Task: estimate the HSE06 on r2SCAN geometries result for an H atom (neighbours In at 1.83 Å (which has 5 O), In at 2.11 Å (5 O); nearest O at 2.63 and 2.73 Å) at an O vacancy holding one H (charge -1; as H on metal; the missing O was bonded to 3 In; nearest metals In at 2.0 Å, In at 2.2 Å, In at 2.3 Å, Ga at 3.2 Å and Zn at 3.6 Å) in InGaZnO4 (amorphous, low density, 4.75 g/cm³) (remark: such values missed their lab check, which had only other elements; a learned potential made the glass; it may ionize in a larger cell; metals trap two of the electrons, and in HSE06 such forms are almost never as stable as charge +1).
Answer: ²H quadrupole coupling constant C_Q 0.047 MHz and quadrupole asymmetry parameter η 0.16